At the GFN1-xTB (tight binding) level, Bi8Se3S in P3m1 (remark: doubtful: it relaxed to a cell whose proportions differ from the given one's by over 8%) shows a lowest optical-branch frequency at the BZ center (negative for an imaginary mode) of 29.81 cm^-1.
At the MACE-MPA-0+D3(BJ) (machine-learned potential) level, rhombohedral Bi2Se3 in R-3m shows a lowest optical-branch frequency at the BZ center (negative for an imaginary mode) of 42.51 cm^-1.
According to PET-OMat-S (machine-learned potential), CeBC in I4mm has a lowest optical-branch frequency at the BZ center (negative for an imaginary mode) of 218.7 cm^-1.
According to MACE-MPA-0 (machine-learned potential), TaZrSi2 in R-3m has a lowest optical-branch frequency at the BZ center (negative for an imaginary mode) of 133.9 cm^-1.
At the r2SCAN level, t-zirconia (at 7.5 GPa) shows a lowest optical-branch frequency at the BZ center (negative for an imaginary mode) of 149.2 cm^-1.
According to PBEsol, Sn5Si3 in P-43m (remark: doubtful) has a lowest optical-branch frequency at the BZ center (negative for an imaginary mode) of 49.17 cm^-1.
At the PBE level, Cs2LiInBr6 in Fm-3m shows a lowest optical-branch frequency at the BZ center (negative for an imaginary mode) of 19.55 cm^-1.
At the GFN1-xTB (tight binding) level, Ga4As3Sb in Amm2 shows a lowest optical-branch frequency at the BZ center (negative for an imaginary mode) of 27.93 cm^-1.
At the PET-OMAD-S (machine-learned potential) level, PbCdSe2 in P3m1 shows a lowest optical-branch frequency at the BZ center (negative for an imaginary mode) of 14.08 cm^-1.
According to PBEsol, O3-type sodium chromite (-3% uniaxial strain along [1-100]) (remark: not the ground state) has a lowest optical-branch frequency at the BZ center (negative for an imaginary mode) of 186.0 cm^-1.
At the PBE level, an ultrathin sheet of molybdenum disulfide (MoS2) (-0.8% biaxial strain in its plane) shows a lowest optical-branch frequency at the BZ center (negative for an imaginary mode) of 280.3 cm^-1.
According to PET-MAD-S 1.6 (machine-learned potential), Hf3GeSi2N8 in Pm has a lowest optical-branch frequency at the BZ center (negative for an imaginary mode) of -127.6 cm^-1.
According to GFN1-xTB (tight binding), SnSi4C5 in Cm has a lowest optical-branch frequency at the BZ center (negative for an imaginary mode) of 135.4 cm^-1.
At the PET-MAD-S 1.6 (machine-learned potential) level, KSbSe2 in P2/c shows a lowest optical-branch frequency at the BZ center (negative for an imaginary mode) of 23.65 cm^-1.
At the PBE level, cubic Laves phase CaPd2 shows a lowest optical-branch frequency at the BZ center (negative for an imaginary mode) of 65.63 cm^-1.
According to Stillinger-Weber (force field), Zn4SSe2Te in Pmm2 has a lowest optical-branch frequency at the BZ center (negative for an imaginary mode) of 68.99 cm^-1.
According to CHGNet 0.3.0 (machine-learned potential), SrCaO2 in R-3m (at 4 GPa) has a lowest optical-branch frequency at the BZ center (negative for an imaginary mode) of 124.8 cm^-1.
According to EAM (force field), NiCoAl in F-43m has a lowest optical-branch frequency at the BZ center (negative for an imaginary mode) of 203.5 cm^-1.
At the r2SCAN level, ScTaC2 in R-3m shows a lowest optical-branch frequency at the BZ center (negative for an imaginary mode) of 175.0 cm^-1.
At the optB88-vdW level, WSn3Te8 in P-6m2 shows a lowest optical-branch frequency at the BZ center (negative for an imaginary mode) of -29.69 cm^-1.
According to MACE-MPA-0 (machine-learned potential), SnGe3 in P-6m2 has a lowest optical-branch frequency at the BZ center (negative for an imaginary mode) of 38.20 cm^-1.
At the PET-OMat-S (machine-learned potential) level, Mn3Fe3Si2 in P-6m2 shows a lowest optical-branch frequency at the BZ center (negative for an imaginary mode) of 127.8 cm^-1.
According to PET-OMat-S (machine-learned potential), LaPd2P2 in I4/mmm has a lowest optical-branch frequency at the BZ center (negative for an imaginary mode) of 75.65 cm^-1.
According to PBE, L10 PdZn in P4/mmm has a lowest optical-branch frequency at the BZ center (negative for an imaginary mode) of 142.6 cm^-1.